Calculated properties

Ti-Ga-Al compound Ti₆Ga₂Al (space group P6̄2m); r2SCAN meta-GGA; volume scaling exponent of the magnetic moment 4.04; B 113 GPa